1. Ti₄Mn₄N (space group P4/mmm): r2SCAN (remark: the magnetic order is undecided) total magnetic moment per atom 0.00 μB/atom
2. Ni₂SnRuO₆ (space group P-1): r2SCAN+U+rVV10 (remark: the magnetic order is undecided) total magnetic moment per atom 0.00 μB/atom
3. Nb2InSn (space group Imm2): r2SCAN total magnetic moment per atom 0.00 μB/atom
4. Fr₂PtSb₂ (space group Cmcm): r2SCAN+rVV10 total magnetic moment per atom 0.00 μB/atom
5. V₅S₆ (space group P6₃22): r2SCAN total magnetic moment per atom 0.09 μB/atom
6. black dioptase (CuSiO3) (space group R-3): r2SCAN+U+rVV10 total magnetic moment per atom 0.00 μB/atom
7. SrTaCu₂As₃ (space group Pnna): r2SCAN total magnetic moment per atom 0.00 μB/atom
8. Sc₆Ga₂N (space group Fm-3m): r2SCAN (remark: the magnetic order is undecided) total magnetic moment per atom 0.12 μB/atom
9. TiSbTe₄ (space group P3): r2SCAN+rVV10 total magnetic moment per atom 0.00 μB/atom
10. Os₂Si (space group C2/m): r2SCAN total magnetic moment per atom 0.00 μB/atom
11. NaMgAs (space group P4/nmm): r2SCAN total magnetic moment per atom 0.00 μB/atom
12. BiCl (space group P-3m1): optB86b-vdW total magnetic moment per atom 0.00 μB/atom
13. MgHfMn₂ (space group P4/mmm): r2SCAN (remark: the magnetic order is undecided) total magnetic moment per atom 0.00 μB/atom
14. Mo₅Si₂ (space group Pm): r2SCAN total magnetic moment per atom 0.00 μB/atom
15. NpBN (space group Cmcm): r2SCAN total magnetic moment per atom 0.00 μB/atom
16. Zn₄HfN₄ (space group C2/c): r2SCAN+rVV10 total magnetic moment per atom 0.00 μB/atom
17. Hf₄Ta₃ (space group P6/mmm): r2SCAN total magnetic moment per atom 0.00 μB/atom
18. Zn2HfGeO6 (space group P42/mcm): r2SCAN total magnetic moment per atom 0.00 μB/atom
19. HgGaF5 (space group C2/c): r2SCAN+rVV10 total magnetic moment per atom 0.00 μB/atom
20. Sc₄InN₅ (space group P4/nmm): r2SCAN total magnetic moment per atom 0.00 μB/atom
21. Sc₃N (space group C2/m): r2SCAN total magnetic moment per atom 0.00 μB/atom
22. Fe₄Ni₃PtSi₁₆ (space group P4/mmm): PBEsol total magnetic moment per atom 0.00 μB/atom
23. MnRhTe (space group F-43m): r2SCAN total magnetic moment per atom 1.37 μB/atom
24. ZnMoN₂ (space group P6₃mc): r2SCAN total magnetic moment per atom 0.00 μB/atom
25. Co₂RhSb₃ (space group P6₃/mmc): PBEsol total magnetic moment per atom 0.00 μB/atom
26. Li2BaSiO4 (space group P63cm): r2SCAN total magnetic moment per atom 0.00 μB/atom
27. HfMo₃O₆ (space group R-3): r2SCAN total magnetic moment per atom 0.00 μB/atom
28. Mn₂GeTaSe₆ (space group R-3m): r2SCAN+rVV10 (remark: the magnetic order is undecided) total magnetic moment per atom 0.68 μB/atom
29. Ba₄Bi₂O₉ (space group P2₁/c): r2SCAN total magnetic moment per atom 0.00 μB/atom
30. PtGeSe (space group Pmn2₁): r2SCAN+rVV10 total magnetic moment per atom 0.00 μB/atom
31. Sr2TaP2 (space group Pmc21): r2SCAN total magnetic moment per atom 0.00 μB/atom
32. MgZn₂CoTe₄ (space group I-42m): r2SCAN total magnetic moment per atom 0.00 μB/atom